First-principles data

CsPaO3 in C2/m was studied in r2SCAN meta-GGA, where its density equals 6.22 g/cm³, its energy above competing phases equals 51 meV/atom and its cohesive energy equals 6.37 eV/atom.
Within r2SCAN+rVV10, Si2OCl6 in P21/c is found to have a density of 1.99 g/cm³, an energy above competing phases of 16 meV/atom and a cohesive energy of 4.01 eV/atom.
La3SmSi4O5N6 in P2_13 was studied in r2SCAN meta-GGA, where its density equals 5.24 g/cm³ and its energy above competing phases equals 32 meV/atom.
Li2ThGe2 in P21/m was studied in r2SCAN meta-GGA, where its density equals 6.87 g/cm³, its energy above competing phases equals -5 meV/atom, its cohesive energy equals 3.97 eV/atom and its states at Fermi level equals 0.09 per eV per atom.
Within r2SCAN meta-GGA, Fe14GaSi in P4/mmm is found to have a density of 7.63 g/cm³, an energy above competing phases of 64 meV/atom, a cohesive energy of 4.59 eV/atom and a states at Fermi level of 0.49 per eV per atom.
Li4CaO in I4/mmm was studied in r2SCAN meta-GGA, where its density equals 1.25 g/cm³, its energy above competing phases equals 28 meV/atom, its cohesive energy equals 2.92 eV/atom and its states at Fermi level equals 0.33 per eV per atom.
Within r2SCAN meta-GGA, PdCu3As in P4/nmm is found to have a density of 9.20 g/cm³, an energy above competing phases of 66 meV/atom, a cohesive energy of 3.80 eV/atom and a states at Fermi level of 0.39 per eV per atom.
Cr9Si2O15(CH3)2(BO3) in P-3 was studied in r2SCAN+U+rVV10, where its density equals 3.61 g/cm³ and its energy above competing phases equals 48 meV/atom.